{"formula": "Ag₆AsPO₆", "sg": "R3, #146", "xc": "MACE-MPA-0 (machine-learned potential)", "volume per atom [A^3/atom]": 14.4}
{"formula": "Tl₆SI₄", "sg": "P4/mnc, #128", "case": "bromine replacing iodine, 1-in-16 replacement", "xc": "r2SCAN", "calculated max. energy gap near E_F [eV]": 1.996, "calculated occupied-unoccupied gap [eV]": 1.996, "experimental value": "undoped Tl6SI4 (P4/mnc): band gap 2.04 eV"}
{"formula": "Fe₃Al₂B₂(100) surface", "sg": "Cmmm, #65", "case": "5.8 Å thick film", "xc": "HSE06", "calculated energy gap [eV]": 0.00}
{"formula": "Cs₂TlAs", "sg": "P2₁/m, #11", "xc": "TASK", "remark": "doubtful", "directionally averaged hole effective mass (harmonic mean) [m_e]": 0.918}
{"formula": "SrPdPO₅", "sg": "C2/c, #15", "case": "neutral vacant oxygen site (site 3 of 3), 32-atom simulation cell, with respect to the elemental phases", "xc": "rMS-RPBEl", "remark": "doubtful: it includes the strain energy of another functional's geometry", "defect formation energy [eV]": 3.12}
{"formula": "NiC4N2H8O4", "sg": "C2/m", "xc": "r2SCAN", "magnetization M [μB/atom]": 0.11}
{"formula": "V₁₃Pd₃", "sg": "Amm2, #38", "case": "neutral palladium-on-vanadium antisite defect (site 2 of 7), supercell size: 32 atoms", "xc": "HSE06", "DOS within ~0.4 eV of E_F [states/eV per atom]": 0.662}
{"formula": "V₄CrMn", "sg": "P4/mmm, #123", "xc": "HISS", "DOS within ~0.4 eV of E_F [states/eV per atom]": 0.610}
{"formula": "RbSb₂Se₄", "sg": "P-1, #2", "xc": "HISS+SOC", "calculated E_g^dir [eV]": 2.469}
{"formula": "tetragonal potassium manganese trifluoride", "sg": "I4/mcm, #140", "case": "gallium replacing manganese, 1-in-8 replacement", "xc": "AM05", "calculated max. energy gap near E_F [eV]": 0.980, "calculated occupied-unoccupied gap [eV]": 0.460}
{"formula": "K2NaTiOF5", "sg": "I4mm", "case": "(100) surface, 5.9 Å film", "xc": "HSE06", "ionisation energy [eV]": 7.87}
{"formula": "Sc₄Al₃N₇", "sg": "Cm, #8", "case": "neutral vacant aluminum site (site 3 of 3), 42-atom simulation cell, with respect to the elemental phases", "xc": "r2SCAN", "defect formation energy [eV]": 7.79}
{"formula": "HfZr₂TiS₆O₂", "sg": "C2, #5", "xc": "SevenNet-l3i5 (machine-learned potential)", "remark": "doubtful: the cell and its end members may not have kept one structure", "E_mix (ref. HfZr₂TiO₈ and HfZr₂TiS₈, both C222) [meV per atom]": 189.4}
{"formula": "Sn₂Si₃C₂Ge₃", "sg": "C2, #5", "case": "iron replacing tin, 1-in-6 replacement", "xc": "r2SCAN", "a-axis lattice constant [Å]": 11.21, "lattice parameter b [Å]": 5.229, "cell length c [Å]": 8.196, "⟨d_NN⟩ at the dopant site [Å]": 2.028, "lattice volume change on a per-atom basis [%]": -2.589}
{"formula": "Sr2PtZn", "sg": "P21/m", "case": "(100) surface, 17.3 Å film", "xc": "r²SCAN+SOC", "DOS within ~0.2 eV of E_F [states/eV per atom]": 0.506}
{"formula": "Ti₂WRh(110) surface", "sg": "P4/mmm, #123", "case": "6.6 Å thick film", "xc": "r²SCAN+rVV10", "E_vac − E_F [eV]": 4.62}
{"formula": "MnAuAg", "sg": "I4mm, #107", "xc": "r2SCAN", "DOS within ~0.2 eV of E_F [states/eV per atom]": 0.295, "mean Fermi speed [10⁵ m/s]": 8.620, "spin polarisation of the electronic states near the Fermi level [%]": -11.28, "maximum spin magnetic moment on a single atom [μ_B]": 4.067}
{"formula": "Hf2Ta5NbC6", "sg": "Cm", "case": "close pair", "xc": "HSE06", "remark": "doubtful: it includes the strain energy of another functional's geometry", "pair binding energy (negative = bound) [eV]": 0.077}
{"formula": "Ru2GeSn", "sg": "P4/mmm", "case": "(110) surface, 6.5 Å film", "xc": "r2SCAN", "E_surf [J m⁻²]": 1.20}
{"formula": "ZrTi2VN4", "sg": "R-3m", "case": "C substituting for N (next to 3 Ti and 3 Zr), 1 in 16", "xc": "r²SCAN+D3(BJ)-ATM", "DOS within ~0.4 eV of E_F [states/eV per atom]": 0.425}
{"formula": "MoPd₆Zn", "sg": "P4/mmm, #123", "case": "neutral vacant molybdenum site, 32-atom simulation cell, with respect to the elemental phases", "xc": "r²SCAN+SOC", "defect formation energy [eV]": 1.08}
{"formula": "CaTaGe(101) surface", "sg": "P4/nmm, #129", "case": "7.2 Å thick film", "xc": "r2SCAN", "DOS within ~0.2 eV of E_F [states/eV per atom]": 0.618}
{"formula": "MoReS₄", "sg": "C2/m, #12", "case": "isolated sheet, layer number N = 1", "xc": "GAM", "DOS within ~0.2 eV of E_F [states/eV per atom]": 0.400}
{"formula": "NiAs-type AuSn", "xc": "r2SCAN", "a-axis lattice constant [Å]": 4.357, "cell length c [Å]": 5.596, "experimental value": "a = 4.31, c = 5.5 Å (NiAs type, composition may deviate from nominal)"}
{"formula": "NbSnSe₄", "sg": "C2/m, #12", "xc": "optB88-vdW", "ΔE_f [eV per atom]": -0.53}
{"formula": "Ba₃ZnInGe₂", "sg": "C2/c, #15", "xc": "PET-MAD-S 1.6 (machine-learned potential)", "volume per atom [A^3/atom]": 32.6}
{"formula": "Mg₃Y₃LuCo₂", "sg": "Pm, #6", "xc": "PET-OMat-S (machine-learned potential)", "ΔE_f [eV per atom]": -0.18}
{"formula": "Sn₇Si₅", "sg": "Pm, #6", "case": "neutral tin-on-silicon antisite defect (site 4 of 5), supercell of 24 atoms, under silicon-rich conditions", "xc": "HSE06", "remark": "doubtful: it includes the strain energy of another functional's geometry", "defect formation energy [eV]": -0.37}
{"formula": "LaCuNiGe2", "sg": "P4/nmm", "case": "(100) surface, 8.4 Å film", "xc": "vdW-DF2", "remark": "doubtful: it includes the strain energy of another functional's geometry", "E_surf [J m⁻²]": 0.86}
{"formula": "FeSeO", "sg": "P21/c", "case": "(010) surface, 10.3 Å film", "xc": "PBEsol", "E_vac − E_F [eV]": 5.06}
{"formula": "AgP2VS6", "case": "sheet", "xc": "LDA", "remark": "not the ground state", "DOS within ~0.4 eV of E_F [states/eV per atom]": 0.344, "spin polarisation of the electronic states near the Fermi level [%]": 14.24, "maximum spin magnetic moment on a single atom [μ_B]": 0.761}
{"formula": "MgIn₂Ru₃Co₆C₃", "sg": "C2/m, #12", "xc": "r2SCAN", "DOS within ~0.4 eV of E_F [states/eV per atom]": 0.465, "spin polarisation of the electronic states near the Fermi level [%]": -32.80, "maximum spin magnetic moment on a single atom [μ_B]": 1.036}